Ni3Sn-type La3Al (space group P63/mmc), r2SCAN structure / LAK + Boltzmann transport with a constant mean free path (remark: the same calculation in r2SCAN missed its lab check) / apparent carrier concentration from the magnitude of the mean Hall coefficient at 295 K 7.09 ×10²² cm⁻³ / carrier Hall mobility normalised to a mean free path of 1 nm at 295 K 0.587 cm² V⁻¹ s⁻¹